At the DFT-PBEsol level, the band of the Si-O stretch of OH bonded to Si (mixed with the motion of the slab's own bonds; 3 modes per cell) at the reacting site before the step O-HfBr3* + H2O → O-HfBr2(OH)* + HBr (earlier: HfBr4 binds at O-H and loses Br as HBr) on SiO2(101) (α-cristobalite, 4.9 single silanols/nm²) (in-plane cell area of 1.6 nm²) (remark: not checked against measurements; rough, from few k-points) shows an infrared intensity (per cell, summed over both in-plane directions) of 260 km/mol.